Computed values

Compound & Space group & Case & Method & Total magnetic moment per atom [μ_B/atom] \\
\hline
BaCo2Si & P63/mmc & -2.4% biaxial strain in the (0001) plane & DFT (PBEsol) & 0.25 \\
tetragonal ScMnRh2 & P4/mmm & - & DFT (PBEsol) & 1.08 \\